First-principles data

r2SCAN+rVV10 gives a zero-bias junction of FE HfO2(001) (Pca2_1) with Nb-terminated NbN(111) on both sides (8 cation planes thick, rock-salt NbN strained to fit the film, abrupt single-domain model, polarization counted from cubic fluorite, at the interface that the polarization points away from) (remark: not checked against measurements) an interfacial separation (outermost film cations to first electrode plane) of 2.85 angstrom, an interface-plane rumpling on the electrode side of 0.22 angstrom, a Bader charge summed over the near half of the electrode, per interface area of 4.92 e/nm², a Bader atomic charge averaged over the film's outermost O atoms of -1.34 e and a max. height of film O above the film's terminating cation layer of 1.58 angstrom.

rev-vdW-DF2 predicts that the reaction Ir(cod)(Cp)* → Ir(cod)* + (Cp)* on Ir(111) (cod: 1,5-cyclooctadiene) (remark: the saddle is mainly another motion than the bond's breaking) has a breaking Ir-C bond distance at the TS of 2.24 angstrom, a rigid-slab imaginary frequency at the first-order saddle point, given as a positive number of 68 cm^-1, a q_ads(TS), net Bader charge of 0.40 e and a ΔZPE‡ (forward) of -0.03 eV.